Calculated properties

MACE-MPA-0 (machine-learned potential) gives a Ga-on-Zn substitution (site 4 of 4) in Zn4STe3 [No. 156] (substituted fraction x = 1/16) a substitutional energy of 0.32 eV.
HSE06 predicts that an As-on-P substitution (site 2 of 2) in ZrP (zirconium phosphide) [No. 160] (substituted fraction x = 1/14) has a density of states N(E) averaged over approximately E_F ± 0.4 eV of 0.209 states/eV per atom.
MS-B86bl predicts that neutral interstitial Li in Ba2Zr3O8 (barium zirconium oxide) [No. 12] (26-atom cell, μ_i = μ_i(pure element)) (remark: doubtful: it includes the strain energy of another functional's geometry) has an energy of formation of 1.28 eV.
r2SCAN+SOC predicts that the (100) face of Sr-Rh-Sn compound SrRhSn [No. 129] (film thickness 9.0 Å) has a density of states N(E) averaged over approximately E_F ± 0.2 eV of 0.476 states/eV per atom.
r2SCAN gives the (10-10) surface of PdF3 [P321] (15.6 Å film) a surface energy per unit area of 0.39 J/m2.
HSE12 predicts that Al2SiGeO6 [P31m] has a m_e* of 0.44 m_0.
r2SCAN+SOC gives In substituting for Zn (8-fold site) in Ca4Zn3Sn [R-3m] (1 in 12) a density of states N(E) averaged over approximately E_F ± 0.4 eV of 0.522 states/eV per atom.
r2SCAN gives neutral interstitial N in Ti-In compound Ti3In [No. 225] (supercell of 32 atoms) a density of states N(E) averaged over approximately E_F ± 0.4 eV of 0.863 states/eV per atom, an electron spin polarization in an energy window around E_F of -19.32 % and a max. atomic spin moment m_s of 1.557 μB.
r2SCAN+SOC gives the Mg-Zn-Ga compound Mg5ZnGa2 [No. 194] a density of states N(E) averaged over approximately E_F ± 0.4 eV of 0.251 states/eV per atom.
HSE06 gives the (010) face of NaHgSe (sodium mercury selenide) [No. 12] (film thickness 8.0 Å) an electron affinity of 2.76 eV.
r2SCAN+rVV10 predicts that Ga4Al2As5Sb [No. 1] has a calculated largest gap near E_F of 0.872 eV and a calculated HOMO-LUMO gap of 0.872 eV.
PBEsol gives a neutral Hf vacancy (15-fold site) in Hf5Pt3 [I4/mcm] (32-atom cell, Hf-rich) an energy of formation of 2.71 eV.
PBEsol predicts that Cs2Tl3Cl5 (cesium thallium chloride) [No. 12] has a mean atomic volume of 35.6 Å³/atom.
HSE12s predicts that the neutral In vacancy in Y10In3Te3 (yttrium indium telluride) [No. 189] (supercell of 32 atoms) has a density of states N(E) averaged over approximately E_F ± 0.4 eV of 0.704 states/eV per atom.
LDA gives the (001) surface of ScNbGe [P4/nmm] (7.4 Å film) (remark: doubtful: it includes the strain energy of another functional's geometry) a surface energy per unit area of 1.26 J/m2.
PBEsol predicts that a S-on-N substitution in UNCl [No. 129] (substituted fraction x = 1/8) (remark: doubtful) has a density of states N(E) averaged over approximately E_F ± 0.4 eV of 1.625 states/eV per atom and an electron spin polarization in an energy window around E_F of 94.54 %.
r2SCAN+D3(BJ)-ATM+SOC predicts that Zr substituting for Ca in Ca2Mg3Ir [P63/mmc] (1 in 12) has a density of states N(E) averaged over approximately E_F ± 0.4 eV of 0.583 states/eV per atom.
r2SCAN gives a Ga-on-Ge substitution in YTaGe (yttrium tantalum germanide) [No. 129] (substituted fraction x = 1/8) a substitutional energy of 0.73 eV.
AM05 gives CsRbAgAuSSe [No. 1] (remark: doubtful: it includes the strain energy of another functional's geometry) a mixing energy relative to CsRbAg2SSe and CsRbAu2SSe in the Amm2 structure of -9.650 meV per atom.
r2SCAN predicts that a neutral Si vacancy (7-fold site) in ZrCo3Si2 [C2/m] (36-atom cell) (remark: doubtful) has a mean outward NN displacement Δr around the defect of -0.148 Å and a largest host-atom relaxation distance of 0.290 Å.
r2SCAN predicts that the (100) surface of Zr2Co2Sn [P4/mbm] (10.6 Å film) has an average nearest-neighbor distance of 2.599 Å, a slab thickness between the outermost nuclei of 9.179 Å and a shortest interatomic distance of 2.481 Å.
r2SCAN gives an As-on-Si substitution in Mg2LaSi2 (magnesium lanthanum silicide) [No. 139] (4.17% As doping) a density of states N(E) averaged over approximately E_F ± 0.4 eV of 0.393 states/eV per atom.
PBEsol predicts that the (010) face of In2S3 (indium sulfide) [No. 11] (film thickness 13.6 Å) has an E_vac − E_VBM of 5.90 eV.
r2SCAN predicts that NbPt5Pd2 [I4/mmm] has a density of states N(E) averaged over approximately E_F ± 0.4 eV of 0.805 states/eV per atom.